{"formula": "FePO4", "sg": "Cmcm", "case": "spins ferromagnetic", "xc": "LDA+U", "magnetic moment [μB/atom]": 0.83}